Simulation summary

Formula  Space group  Case  Method  Result
TaTiCo2  Pmmm  P4/mmm order  PBEsol+DMFT  largest lasting moment of a d shell in the paramagnet 0.476 μB; largest instantaneous moment of a d shell 1.616 μB; mass enhancement of the quasiparticles 1.633
HfZr₂N (hafnium zirconium nitride)  Cmmm  -  r2SCAN  volume 18 Å³ per atom